Computed values

ZrCl$_{4}$ on NH-covered TiN(111) (θ = 1 ML NH, next-layer N sites), non-dissociative adsorption, θ = 1.08 nm⁻² by r²SCAN+rVV10 (remark: an idealized termination) -> shortest bond from adsorbate Zr to surface N 2.31 Å, shortest hydrogen bond (N-H···Cl, from the surface's H to the acceptor) 2.16 Å, largest change in Zr-Cl bond length on adsorption 0.190 Å